| Formula | Space group | Case | Method | Isotropic ¹⁴N hyperfine coupling a [MHz] | Axial ¹⁴N hyperfine coupling b (A∥ = a + 2b) [MHz] | Quadrupole coupling eQVzz/h of ¹⁴N [MHz] | Net spin on the atom (in its Voronoi cell) [electrons] |
|---|---|---|---|---|---|---|---|
| wurtzite AlN | P63mc, no. 186 | vacancy–silicon complex (VAl–SiAl), charge 0, spin 1, about C1 symmetry, nucleus: N with 3 Al at 1.86 to 1.89 Å, 3.51 Å from the atom with the most spin | DD-PBE0 on HSE06 geometries | 14.7 | 18.2 | 5.32 | 0.800 |
| hexagonal BN | - | silicon–beryllium complex (SiB–BeB), at the measured lattice, charge +1, spin 1/2, about C1 symmetry, nucleus: N with 3 B at 1.44 to 1.48 Å, 2.51 Å from the atom with the most spin | PBEsol on HSE06 geometries | 0.54 | 1.60 | -0.32 | 0.033 |